First-principles data

r2SCAN+SOC predicts that substitutional Ta on the W site (10-fold site) in monoclinic WAl4 [Cm] (1 of 6 replaced) has a density of states within about 0.4 eV of the Fermi energy of 0.296 states/eV per atom.
r2SCAN+SOC gives orthorhombic ordered LaHf0.5Zr0.5Pt [Ibam] a density of states within about 0.4 eV of the Fermi energy of 0.807 states/eV per atom.
GGA-PBEsol gives substitutional Cr on the Si site (site 1 of 2) in β-diplatinum silicide (Cr doping level: 11.1%) a density of states within about 0.4 eV of the Fermi energy of 0.378 states/eV per atom, a spin polarisation near the Fermi level of 39.61 %, a net spin magnetization integrated over the cell of 2.239 μ_B and a maximum atom-resolved spin moment of 2.262 μ_B.
BEEF-vdW predicts that substitutional Ni on the Cu site (next to 10 Cu and 2 Ir) in cubic IrCu7 [Fm-3m] (1 of 28 replaced) has a density of states within about 0.4 eV of the Fermi energy of 0.526 states/eV per atom.
rev-vdW-DF2 gives rhombohedral TaNbW2C3 [R3m] a density of states within about 0.4 eV of the Fermi energy of 0.446 states/eV per atom.
r²SCAN predicts that tetragonal V5GaGe2 [I4/mcm] has a density of states within about 0.4 eV of the Fermi energy of 0.770 states/eV per atom.
r2SCAN+D3(BJ) gives Mg substituting for Nb in A15 Nb3Ge [Pm-3n] (8.33% Mg) a density of states within about 0.4 eV of the Fermi energy of 0.768 states/eV per atom.
HSE predicts that substitutional In on the Al site (3-fold site) in hexagonal IrAl3 [P63/mmc] (In doping level: 4.17%) has a density of states within about 0.4 eV of the Fermi energy of 0.162 states/eV per atom.
GGA-PBEsol predicts that substitutional Zr on the Sr site in monoclinic SrSb2 [P21/m] (1 of 8 replaced) has a density of states within about 0.4 eV of the Fermi energy of 0.354 states/eV per atom.
BEEF-vdW predicts that a neutral vacancy on the Zn sublattice in monoclinic Ca6ZnAl [C2/m] (32 atoms per supercell) has a density of states within about 0.4 eV of the Fermi energy of 0.930 states/eV per atom.
TM gives a neutral vacancy on the Ta sublattice (next to 12 Ta and 2 W) in orthorhombic Ta5W [Cmmm] (24 atoms per supercell) a density of states within about 0.4 eV of the Fermi energy of 1.091 states/eV per atom.
optB88-vdW gives a neutral Ge self-interstitial in rhombohedral Mn2CrGeS6 [R3] (30 atoms per supercell) a density of states within about 0.4 eV of the Fermi energy of 0.565 states/eV per atom, a spin polarisation near the Fermi level of -56.25 %, a net spin magnetization integrated over the cell of 16.01 μ_B and a maximum atom-resolved spin moment of 2.500 μ_B.